amorphous SiN0.8O0.8 on 4H-SiC / r²SCAN with hybrid band edges (remark: a learned potential made the glass) / hole injection barrier: 0.931 eV